First-principles data

r2SCAN+rVV10 gives Cs2H2F (C2/m) a heat of formation of -1.2 eV/atom.